DFT results

As4 Pd1 Pt1 (space group No. 2); PET-OMAD-S (machine-learned potential); formation energy from the elements -0.28 eV per atom
As1 H2 O10 P1 Zn4 (space group No. 1); revTPSS (remark: doubtful: it includes the strain energy of another functional's geometry); formation energy from the elements -1.47 eV per atom
NaCuZn2H6 (space group Fm-3m); PET-OMat-S (machine-learned potential); formation energy from the elements 0.29 eV per atom
Cu3Au-type Ni3Pt; PET-OMat-S (machine-learned potential); formation energy from the elements -0.07 eV per atom
Co1 Ni2 Pt1 Si4 (space group No. 11); DFT (PBEsol) (remark: doubtful: it includes the strain energy of another functional's geometry); formation energy from the elements -0.62 eV per atom
Ge3 Pb1 Si2 (space group No. 31); DFT (r2SCAN); formation energy from the elements 0.14 eV per atom
AuGa2 (space group Fm-3m); PET-OMat-S (machine-learned potential); formation energy from the elements -0.25 eV per atom
C8 Ge3 Si4 Sn1 (space group No. 160); PBEsol+D3 (remark: doubtful: it includes the strain energy of another functional's geometry); formation energy from the elements 0.19 eV per atom
Bi1 Sb1 Se1 Te2 (space group No. 6), free-standing 2D crystal, 1 monolayer; PBE+D3(BJ); formation energy from the elements -0.14 eV per atom
thiospinel LiTi2S4; PET-OMat-S (machine-learned potential); formation energy from the elements -1.37 eV per atom
Al3 As2 Ga2 In3 P6 (space group No. 1); r2SCAN+rVV10 (remark: doubtful: it includes the strain energy of another functional's geometry); formation energy from the elements -0.50 eV per atom
Al1 Ga1 In1 P1 Sb2 (space group No. 20); r2SCAN+rVV10 (remark: doubtful: it includes the strain energy of another functional's geometry); formation energy from the elements -0.27 eV per atom
Bi3 S1 Sb3 Se2 Te6 (space group No. 8); revPBE+D3(BJ) (remark: doubtful: it includes the strain energy of another functional's geometry); formation energy from the elements -0.25 eV per atom
Cd1 Cs1 La1 N2 (space group No. 36); DFT (PBEsol); formation energy from the elements -0.32 eV per atom
Hf1 Pb4 S12 Zr3 (space group No. 6); DFT (PBE) (remark: doubtful: it includes the strain energy of another functional's geometry); formation energy from the elements -1.12 eV per atom
O4 Ta1 Ti1 (space group No. 65); DFT (PBE); formation energy from the elements -2.86 eV per atom
Ca2 In1 (space group No. 62); DFT (PBEsol); formation energy from the elements -0.40 eV per atom
Ge1 Pt6 Si2 (space group No. 174); LAK (remark: doubtful: it includes the strain energy of another functional's geometry); formation energy from the elements -0.53 eV per atom
Au5 Cu1 Sn6 (space group No. 164); PBE+D3(BJ) (remark: doubtful: it includes the strain energy of another functional's geometry); formation energy from the elements -0.11 eV per atom
Cd1 Mg3 S2 Se2 (space group No. 35); PET-OMat-S (machine-learned potential); formation energy from the elements -1.15 eV per atom
Cl2 N2 Sb1 V1 (space group No. 160), free-standing 2D crystal, 1 monolayer; MACE-MPA-0 (machine-learned potential) (remark: doubtful: it includes the strain energy of another functional's geometry); formation energy from the elements -0.41 eV per atom
SnS2 (space group Fd-3m); LAK (remark: doubtful: it includes the strain energy of another functional's geometry); formation energy from the elements -0.51 eV per atom; vs lab value: SnS2 (P-3m1): formation enthalpy = -153.5 kJ/mol (298 K)
C1 N1 Nb1 Zr1 (space group No. 160); DFT (PBEsol); formation energy from the elements -1.23 eV per atom
Al3 In1 N4 (space group No. 65); DFT (PBE); formation energy from the elements -0.68 eV per atom